DFT results

* Sc2ZrAs2 (space group P4/mbm): r²SCAN ρ_calc 5.59 g/cm^3, formation energy ΔE_cp relative to the most competing phases 83 meV per atom, atomization energy per atom 5.12 eV/atom, electronic density of states at the Fermi level N(E_F) 0.50 per eV per atom
* quartz-type germanium dioxide: r²SCAN ρ_calc 4.26 g/cm^3, formation energy ΔE_cp relative to the most competing phases 58 meV per atom, atomization energy per atom 4.95 eV/atom; vs measured: density 4.228 g/cm³ (α-quartz type, 298 K), cohesive energy 4.9094 eV per atom (hexagonal, 0 K)
* La2Cu2Sb3As (space group P4mm): r2SCAN+rVV10 ρ_calc 7.40 g/cm^3, atomization energy per atom 4.41 eV/atom, electronic density of states at the Fermi level N(E_F) 0.229 per eV per atom
* Eu3As2O6 (space group R-3m): r²SCAN ρ_calc 6.93 g/cm^3, atomization energy per atom 5.06 eV/atom, electronic density of states at the Fermi level N(E_F) 0.16 per eV per atom